Computed values

free-standing HfO$_2$ slab (parent phase: monoclinic P21/c, orientation: (100), cation layers: 4), bare surfaces by r2SCAN+rVV10 (remark: not checked against measurements; the k-mesh can miss a band edge) => electron affinity from the bulk CBM, averaged over both surfaces 3.39 eV
a free-standing (111) film of 5 cation layers cut from polar orthorhombic (Pca21) Hf0.5Zr0.5O2, polar axis c, Hf and Zr in alternate planes, with 1 × (O replaced by N on the positive face and H⁺ added on the negative face) per 45 Å² cell by r2SCAN+rVV10 (remark: not checked against measurements; sensitive to the arrangement of H; the k-mesh can miss a band edge) => depth of the bulk conduction band minimum below the vacuum level of the positive polar face 2.58 eV, χ (bulk CBM, P⁻ surface) 1.87 eV